SrPd2Bi(100) [Pna2_1, No. 33] (thickness t = 11.6 Å) was studied in DFT (r2SCAN), where its surface energy per unit area equals 0.7 J/m2.
Within DFT (PBEsol), Rb2MgCl2Br2 [I4/mmm, No. 139] is found to have a C13 of 10.49 GPa, a C33 of 36.68 GPa, a C44 of 5.11 GPa, a polycrystalline Poisson's ratio ν (Hill average) of 0.299, a polycrystalline longitudinal sound velocity of 3.185 km s⁻¹ and a speed of sound (shear waves, polycrystal) of 1.705 km s⁻¹.
fluorite-type AuAl2(311) (thickness t = 5.4 Å) was studied in vdW-DF2, where its work function equals 4.6 eV.
Cd2SnS2Se(11-20) [P3m1, No. 156] (thickness t = 4.0 Å) was studied in WC, where its theoretical lowest direct band-gap energy E_dir equals 2.182 eV.
A substitutional Re impurity at the Pt site (site 1 of 2) in D024 TiPt3 (1 of 24 replaced) was studied in DFT (r2SCAN), where its unit cell dimension a equals 5.538 Å, its cell parameter along the c axis equals 9.047 Å, its mean dopant–neighbour distance over the 12 closest atoms equals 2.752 Å and its relative change in mean atomic volume equals -0.211 %.
Within DFT (LDA), a substitutional Bi impurity at the Sn site (8-fold site) in Hf5Sn4 [P6_3/mcm, No. 193] (1 of 16 replaced) is found to have a mean density of states in a window of roughly ±0.4 eV centred on EF of 0.516 states/eV per atom.
Within DFT (LDA), a sheet of HfSTe is found to have a work function of 5.1 eV.
Within PET-OMat-S (machine-learned potential), ScInMnSe3 [Cmcm, No. 63] (remark: not the ground state) is found to have a ΔEf of -0.9 eV per atom.
Within rVV10+U, ordered Sr0.5Ca0.5MoO4 [I-4, No. 82] (remark: doubtful) is found to have a me* of 3.07 m_e.
Within DFT (PBEsol), AuCu2Zn(100) [I4/mmm, No. 139] (thickness t = 3.8 Å) is found to have a work function of 4.8 eV.
A neutral P vacancy (site 2 of 2) in Al6P2AsSb3 [P3m1, No. 156] (48-atom simulation cell, with respect to the elemental phases) was studied in vdW-DF-cx (remark: doubtful: it includes the strain energy of another functional's geometry), where its formation energy equals 3.0 eV.
K substituting for Na in Na2AgP [Cmcm] (1 in 16) was studied in DFT (r2SCAN), where its energy of substitution equals 0.2 eV.